Calculated properties

| Formula | Space group | Case | Functional | Calculated electronic band gap [eV] | expt. |
|---|---|---|---|---|---|
| (0001)-oriented A-type scandium oxide surface | - | 16.6 Å thin film | HSE06 | 5.47 | bulk Sc2O3 (cubic, Ia-3): band gap 6.0 eV |
| AlAs2FeO6 | R3m | - | LAK | 1.66 | - |